First-principles data

With r2SCANh, we obtain for AlBP2 in R3m, No. 160 (uniaxially strained by +2% along [0001]) a calculated E_gap of 1.2 eV.
Calculations on Hg5S3SeTe in R3m, No. 160 with Stillinger-Weber (force field) (remark: without LO-TO splitting) yield a top zone-centre optical mode of 340 cm⁻¹.
With HSE06, we obtain for BaSiN2 in I-42d a lowest optical phonon frequency at Γ (imaginary shown as negative) of 87.09 cm⁻¹.
Calculations on TiFeIrZn in F-43m with r2SCAN+rVV10 (remark: doubtful) yield a volume of 14 Å^3/atom.
With rev-vdW-DF2, we obtain for Pd4Au4Ge in I4/mmm a ΔH_f of -0.1 eV per atom.
With TM, we obtain for Zr2S2SeTe in P3m1 (on the lattice of Pt2S2SeTe) a DOS within ~0.2 eV of E_F of 0.225 states/eV per atom.
With RPA@r2SCAN, we obtain for Rb2Na2HgAs2 in R-3m, No. 166 a ΔH_f of -0.5 eV per atom.
Calculations on In2BP3 in I-4m2, No. 119 (-2.4% (001) biaxial strain) with PBEsol (remark: doubtful: the gap is so narrow that the bands may be crossed or inverted) yield a calculated lowest direct band-gap energy E_dir of 0.257 eV.
Calculations on Pt2CdGa in P4/mmm, No. 123 with PBEsol yield a DOS within ~0.2 eV of E_F of 0.280 states/eV per atom, a G_Hill of 45.98 GPa, a Young's modulus E in the Hill approximation of 127.1 GPa, an elastic constant C11 of 247.7 GPa, an elastic constant C12 of 122.3 GPa and an elastic constant C13 of 162.9 GPa.
Calculations on CoFe8 in I4/mmm, No. 139 with PET-OMat-S (machine-learned potential) yield an elastic constant C44 of 165.9 GPa, a Hill-averaged Poisson ratio of 0.013, a longitudinal wave speed c_L in a polycrystal of 4.240 km/s, a transverse sound velocity v_t of the polycrystalline aggregate of 2.978 km/s and a θ_D from the mean sound velocity of 437.4 K.
With r2SCAN, we obtain for CaAlNbIr2 in I-4m2 a room-temperature resistivity of 51 μΩ cm.
In experiments on NbAl3 (tI8 (Al3Ti type), I4/mmm), the band gap is 0 eV (a metal, no gap). Calculations on D022 NbAl3 with HSEsol yield a calculated E_gap of 0.0 eV.